Relaxed structures from a DFT study of the reaction Si-O + CH3OH → Si-OCH3 + H-O of one molecule with one Si-O bond in porous organosilicate glass (SiCOH) with two methyl groups to three Si (modelled as Si27C18O45H54)

They can include metastable forms, forms that only their symmetry keeps from distorting, and reference structures, such as a clean host or a free molecule. Many lattices were held, and may come from another functional. Learned potentials proposed many of the starting structures, and made any amorphous part.

A cell of the film after the reaction (19 C, 58 H, 46 O and 27 Si atoms), relaxed in r2SCAN+rVV10:
150
Lattice="13.2797 -0.2623 0.3669 -0.2554 13.3476 0.0317 0.3638 0.0324 12.6453" pbc="T T T"
O 6.744 11.004 0.249
Si 6.496 3.119 0.412
O 5.895 4.614 0.403
O 4.234 6.61 0.44
Si 3.795 8.161 0.372
O 10.758 12.495 0.382
O 10.258 1.718 0.461
O 3.304 0.233 0.609
O 11.969 5.954 0.643
O 8.074 3.15 0.682
C 1.414 5.81 0.939
O 11.753 8.556 1.139
Si 7.381 12.22 1.081
Si 13.027 4.829 1.152
H 1.44 2.459 1.273
Si 12.136 12.42 1.255
H 1.357 6.78 1.439
Si 9.338 2.564 1.499
H 2.103 5.169 1.492
O 5.784 2.295 1.605
H 3.036 3.08 1.716
O 6.181 13.089 1.738
H 12.564 1.427 1.832
O 3.239 8.622 1.806
C 2.234 2.398 2.021
O 0.705 9.292 2.034
O 12.203 11 2.033
Si 2.937 0.708 2.113
O 10.044 3.819 2.183
O 8.328 11.624 2.244
Si 12.42 9.432 2.317
C 12.406 0.495 2.382
H 11.006 3.846 2.387
Si 5.829 0.984 2.549
O 8.877 1.484 2.625
O 12.536 4.25 2.621
Si 2.104 9.125 2.847
H 11.421 0.567 2.857
O 1.721 12.997 2.912
O 4.316 0.68 2.988
H 1.831 2.741 2.979
H 13.165 0.4 3.157
O 2.573 10.559 3.436
H 12.376 6.157 3.502
O 11.712 9.039 3.718
C 12.515 5.104 3.776
O 6.664 1.216 3.917
H 1.815 6.894 3.86
Si 8.375 11.474 3.867
H 0.172 5.252 3.963
Si 8.289 1.146 4.103
H 6.858 9.559 4.104
H 5.966 11.081 4.125
Si 1.949 11.9 4.104
C 1.941 7.916 4.228
O 9.731 10.692 4.256
H 11.678 4.795 4.406
C 6.88 10.588 4.476
O 8.463 12.973 4.514
O 0.473 11.563 4.691
H 9.201 7.641 4.792
H 2.84 7.938 4.852
H 1.082 8.167 4.86
Si 10.714 9.567 4.89
H 11.18 13.061 4.888
H 8.633 3.34 5.124
H 4.122 12.409 5.117
C 8.859 2.306 5.402
C 3.08 12.463 5.441
H 9.94 2.217 5.549
C 9.773 8.145 5.576
H 6.847 10.559 5.57
H 3.142 0.148 5.711
H 12.574 0.632 5.861
C 11.666 13.099 5.865
H 10.453 7.412 6.022
O 11.594 10.258 6.075
Si 12.594 11.538 6.173
H 2.951 11.821 6.32
H 8.368 2.087 6.354
H 9.077 8.471 6.355
H 11.145 -0.119 6.592
H 1.799 1.238 7.341
O 0.006 11.817 7.285
H 2.898 4.126 7.979
H 2.848 0.078 8.179
C 1.907 0.629 8.245
H 10.033 1.968 8.236
H 11.435 3.042 8.181
H 6.331 0.763 8.277
H 4.345 5.018 8.462
Si 0.196 12.874 8.507
H 7.178 2.282 8.618
H 0.191 4.736 8.763
C 3.347 4.71 8.789
H 1.04 9.331 8.811
O 12.378 0.166 8.911
C 10.772 2.49 8.853
H 2.745 5.613 8.93
H 2.233 8.023 8.927
H 1.985 1.302 9.105
C 6.849 1.333 9.055
H 2.745 9.709 9.076
C 1.947 9.001 9.328
H 7.741 0.776 9.361
H 10.232 3.208 9.478
H 5.347 10.053 9.704
Si 11.674 1.257 9.879
H 6.431 11.444 9.896
O 0.333 12.024 9.889
O 4.416 2.433 10.075
H 6.633 5.536 10.069
H 0.457 5.849 10.116
H 5.543 6.935 10.107
H 7.061 9.797 10.068
C 13.221 4.669 10.178
H 12.146 4.864 10.239
Si 3.45 3.71 10.336
C 6.2 10.442 10.27
Si 5.765 1.635 10.506
H 10.993 6.957 10.596
C 6.194 6.302 10.719
O 10.6 0.48 10.822
O 12.835 1.92 10.817
O 1.981 3.169 10.775
Si 0.389 3.501 10.89
O 2.631 12.572 11.015
H 7.007 6.929 11.099
H 10.835 8.657 11.072
Si 1.682 8.939 11.15
O 5.319 0.222 11.166
Si 1.155 11.953 11.275
C 10.896 7.631 11.451
O 0.459 7.933 11.505
O 6.583 2.491 11.612
O 4.063 4.586 11.559
O 1.284 10.407 11.73
O 3.038 8.405 11.865
H 9.954 7.406 11.962
Si 3.899 12.794 11.998
Si 5.268 5.534 12.116
Si 5.832 10.479 12.073
Si 10.377 0.301 12.411
O 4.504 11.36 12.421
O 0.451 12.781 12.464
H 2.208 6.014 12.597
Si 12.3 7.474 12.622
O 5.506 8.992 12.624
O 8.595 13.175 12.704
O 13.33 3.568 12.817

A cell of the film after the gas was taken out (18 C, 54 H, 45 O and 27 Si atoms), relaxed in r2SCAN+rVV10:
144
Lattice="13.2797 -0.2623 0.3669 -0.2554 13.3476 0.0317 0.3638 0.0324 12.6453" pbc="T T T"
Si 6.731 3.223 0.204
O 10.205 1.498 0.333
O 3.438 0.407 0.441
O 8.322 3.331 0.452
O 4.26 6.444 0.521
Si 3.779 7.982 0.622
O 5.092 8.928 0.555
O 6.774 10.921 0.617
Si 12.068 4.594 0.888
Si 12.148 12.267 0.935
Si 7.502 12.303 0.988
O 11.743 8.262 1.077
Si 9.606 2.706 1.212
H 1.425 2.448 1.311
O 10.729 3.835 1.406
O 6.653 0.026 1.459
O 6.027 2.575 1.51
H 12.589 1.24 1.627
H 0.708 5.907 1.613
H 2.963 3.21 1.722
O 12.072 10.821 1.652
Si 3.111 0.795 1.982
C 2.262 2.42 2.015
O 2.991 8.17 2.007
O 0.626 9.292 1.967
C 12.429 0.282 2.131
Si 12.329 9.316 2.149
O 8.586 12.042 2.158
C 13.073 5.148 2.323
Si 6.036 1.21 2.375
H 11.465 0.336 2.647
H 0.087 4.568 2.589
O 9.184 2.145 2.662
O 2.001 12.965 2.728
O 4.528 0.862 2.803
H 13.22 0.13 2.868
H 12.506 5.859 2.933
Si 1.929 9.018 2.895
H 1.884 2.655 3.015
O 2.62 10.442 3.275
O 11.569 9.078 3.557
O 6.908 1.386 3.724
Si 8.641 11.923 3.785
Si 2.125 11.853 3.913
Si 8.509 1.56 4.015
H 6.973 10.141 4.068
H 6.214 11.733 4.069
H 1.075 7.094 4.159
O 9.933 11.049 4.181
O 9.119 0.085 4.338
C 1.492 8.074 4.411
C 7.085 11.171 4.423
O 0.622 11.64 4.488
H 11.748 -0.071 4.775
H 8.918 8.121 4.788
Si 10.739 9.767 4.771
H 4.31 12.384 4.906
H 2.374 7.917 5.04
H 0.746 8.621 4.998
H 8.355 3.673 5.227
C 3.274 12.38 5.25
C 8.792 2.69 5.427
C 9.614 8.527 5.528
H 7.055 11.164 5.517
H 3.297 0.045 5.562
H 9.862 2.824 5.607
C 12.175 -0.151 5.774
H 12.859 0.694 5.924
H 10.189 7.693 5.941
O 11.767 10.326 5.904
Si 12.79 11.588 6.02
H 3.192 11.702 6.105
H 8.339 2.293 6.34
H 9.032 8.969 6.343
H 11.36 -0.054 6.496
O 0.244 11.78 7.108
H 1.916 1.253 7.3
H 10.314 1.832 7.84
H 11.808 2.773 7.765
H 3.096 3.789 7.945
H 3.014 0.079 8.055
C 2.058 0.599 8.168
H 6.304 0.7 8.207
C 11.06 2.355 8.445
H 4.542 4.686 8.415
Si 0.401 12.767 8.392
H 7.131 2.238 8.52
H 0.428 4.625 8.542
C 3.524 4.43 8.723
H 2.941 5.354 8.755
H 1.261 8.912 8.819
O 12.534 -0.035 8.886
C 6.867 1.268 8.954
H 10.553 3.182 8.952
H 2.13 1.224 9.063
H 2.476 7.643 9.068
H 2.952 9.348 9.081
H 7.798 0.732 9.171
C 2.164 8.646 9.379
Si 11.795 1.182 9.656
O 0.628 11.834 9.703
H 6.308 5.887 9.806
C 13.407 4.606 9.933
H 12.342 4.858 9.924
H 0.669 5.766 9.881
H 5.048 7.102 10.088
H 11.537 7.588 10.052
H 5.407 9.711 10.144
O 4.488 2.25 10.229
Si 3.526 3.551 10.348
H 6.45 11.144 10.255
O 10.58 0.557 10.544
Si 5.902 1.495 10.5
H 7.124 9.535 10.549
O 12.883 1.891 10.639
C 5.853 6.534 10.563
O 2.026 3.065 10.739
Si 0.447 3.467 10.727
C 6.239 10.163 10.694
H 11.644 9.189 10.805
H 6.619 7.242 10.894
C 11.375 8.142 10.982
O 2.841 12.383 10.997
O 5.535 0.041 11.134
Si 1.345 11.777 11.147
H 10.307 8.107 11.218
Si 1.857 8.736 11.194
O 6.805 2.349 11.546
O 4.087 4.501 11.54
O 0.684 7.707 11.642
O 1.387 10.233 11.617
Si 5.248 5.543 11.996
O 3.217 8.357 11.984
Si 4.056 12.743 12.006
Si 10.386 0.185 12.102
O 0.558 12.625 12.266
O 8.638 12.932 12.339
Si 12.366 7.443 12.363
Si 5.843 10.362 12.481
O 13.287 3.596 12.606
O 6.502 4.732 12.633
O 11.955 5.893 12.627
O 11.223 12.441 12.59
O 4.583 11.378 12.691
